DFT results

crystal & symmetry & functional & remark & mean altermagnetic splitting in HSE06 [eV] \\
\hline
Co2(PO4)(OH) & Pnnm & a study of an altermagnet's splitting in HSE06 (with r2SCAN+U's k-mesh correction) & from a coarse k-mesh & 0.007 \\